First-principles data

| formula | space group | case | theory | density of states within about 0.4 eV of the Fermi level [states/eV per atom] |
|---|---|---|---|---|
| Y2ZrPd9 | P4/mmm | Pt substituting for Pd (site 4 of 4), 1 in 18 | GGA-PBEsol | 0.474 |
| Al8ZrB18 | R-3m | far pair | LDA | 0.133 |